Computed values

C$_{10}$H$_{12}$IN$_5$O$_3$ in P2$_1$, No. 4 by r2SCAN+rVV10 -> nearest neighbours (C–I) 2.07 Å
La2Mg5Zn12 in R-3m by r2SCAN meta-GGA -> formation energy -0.23 eV per atom
BaIn2Te2S2 in Cccm by r2SCAN+rVV10 -> distance to the next valence band 0.13 eV
Mn$_2$Ge in P6$_3$/mmc, No. 194 by r2SCAN meta-GGA -> mean Bader basin volume (Mn) 12.4 Å³, mean Bader basin volume (Ge) 18.5 Å³
Mg$_3$ZnGa$_3$Ge$_2$ in P$\bar{6}$2m, No. 189 by r2SCAN meta-GGA -> electrons per atom (filled shells, Zn 3d) 9.9, band centre from the Fermi level (filled shells, Zn 3d) -8.04 eV, electrons per atom (filled shells, Ga 4s) 1.4, band centre from the Fermi level (filled shells, Ga 4s) -6.46 eV, electrons per atom (filled shells, Ga 4p) 2.6, band centre from the Fermi level (filled shells, Ga 4p) -4.18 eV
Cs$_2$B$_{12}$Br$_{12}$ in R$\bar{3}$, No. 148 by r2SCAN+rVV10 -> field gradient Vzz (Cs) 6.10 ×10²¹ V/m², field gradient's asymmetry (Cs) 0.00, quadrupole coupling size (Cs) 0.506 MHz, highest NQR line (Cs) 0.108 MHz
LaIrSi in P2$_1$/c, No. 14, Ir-193 Moessbauer spectrometry by r2SCAN meta-GGA -> isomer shift against Ir metal (Ir) 1.23 mm/s
CoPt$_3$ in R$\bar{3}$m, No. 166 by r2SCAN meta-GGA -> magnetisation 0.61 T, spin polarisation at Fermi level -32 %; vs experiment: CoPt3 (Pm-3m): saturation magnetisation 0.377 T
CaZrO$_3$ in R$\bar{3}$, No. 148 by r2SCAN meta-GGA -> shear modulus 62.9 GPa, Young's modulus 164 GPa, Poisson ratio 0.30, density 4.36 g/cm³, hydrostatic bulk modulus 133 GPa, universal anisotropy index 0.43; vs experiment: CaZrO3 (Pnma): Young's modulus 180 GPa (ceramic), bulk modulus 154 GPa; CaZrO3 (perovskite type, Pnma): density 4.621 g/cm³ (X-ray cell volume)
Mg$_6$NiAg$_5$ in Immm, No. 71 by r2SCAN meta-GGA -> volume 17.3 Å³ per atom
Zr$_5$Co$_2$ in C2/c, No. 15 by r2SCAN meta-GGA -> magnetic moment 0.00 μB per atom
TiCrRhZn in F$\bar{4}$3m, No. 216 by r2SCAN meta-GGA (remark: metallic, and in good metals electrons carry most of the heat) -> bulk over shear modulus 1.93, longitudinal sound speed 5.94 km/s, transverse sound speed 3.29 km/s, mean sound speed 3.66 km/s, Debye temperature 451 K, minimum lattice thermal conductivity 1.2 W/(m K)
Rb$_2$Os$_3$TaO$_{12}$ in R$\bar{3}$m, No. 166 by r2SCAN meta-GGA -> nearest neighbours (Os–O) 1.90 Å, nearest neighbours (Ta–O) 1.97 Å, nearest neighbours (Rb–O) 3.17 Å
TiRh$_4$Al$_3$ in P4/mmm, No. 123 by r2SCAN meta-GGA -> reflectance (450 nm) 46 %, reflectance (550 nm) 44 %, reflectance (633 nm) 41 %, reflectance (650 nm) 40 %
CsTl$_2$F$_7$ in Cmmm, No. 65 by r2SCAN meta-GGA -> energy above hull 0.0 meV/atom, cohesive energy 3.36 eV/atom, density 6.44 g/cm³, formation energy with spin-orbit coupling -2.237 eV/atom
TmCoGa$_5$ in P4/mmm, No. 123 by r2SCAN meta-GGA -> states at the Fermi level per eV per atom of its element (Tm 5d) 0.28, states at the Fermi level per eV per atom of its element (Co 3d) 0.51, states at the Fermi level per eV per atom of its element (Ga 4s) 0.031, states at the Fermi level per eV per atom of its element (Ga 4p) 0.16